| Formula | Symmetry | Case | Functional | Remark | Formation energy [eV] |
|---|---|---|---|---|---|
| Ti2CrCN2 | Immm | neutral Cr-on-Ti antisite defect, 30-atom cell, from the pure elements | MACE-MPA-0 (machine-learned potential) | - | 2.51 |
| Hf2GeAs3 | P-4m2 | neutral vacant As site (5-fold site), 24-atom cell, from the pure elements | DFT-LDA | doubtful: it includes the strain energy of another functional's geometry | 2.89 |